an O vacancy near the interface of amorphous ZrO2 on amorphous Al2O3 (5.2 Å into the amorphous Al2O3 from interface 1) was studied in r2SCAN meta-GGA (remark: one site in one model; a metastable level in HSE06; the same calculation in HSE06 missed its lab check), where its +1/0 trap level above the valence band edge of amorphous ZrO2 equals 1.75 eV.
O vacancy with 2 added H atoms near the amorphous ZrO2/amorphous SiO2 interface (depth in a-ZrO2 = 1.2 Å, relative to interface 1) was studied in HSE06 hybrid DFT (remark: one site in one model; a metastable level; this method missed its lab check), where its +2/+1 trap level above the valence band edge of amorphous ZrO2 equals 4.23 eV and its +1/0 trap level above the valence band edge of amorphous ZrO2 equals 2.68 eV.